First-principles data

According to r2SCAN+rVV10, a 2D sheet of SiS₂ (space group P2₁/c, No. 14) (layer count 3) has an ionization energy of 6.78 eV.
At the PBEsol level, the Al₂GaP₂As (0 1 0) surface (space group Imm2, No. 44) (5.9 Å slab) shows an ionization energy of 5.25 eV.
At the PBE level, the rh-In₂O₃ (0001) surface (7.4 Å slab) shows an ionization energy of 6.55 eV. Measurements on In2O3 (Ia-3) find an ionisation energy of 8.15 eV.
At the PBE+D3(BJ) level, the ordered Hg₀.₈Cd₀.₂Se₀.₂Te₀.₈ (112̄0) surface (space group R3m, No. 160) (9.1 Å slab) shows an ionization energy of 4.97 eV.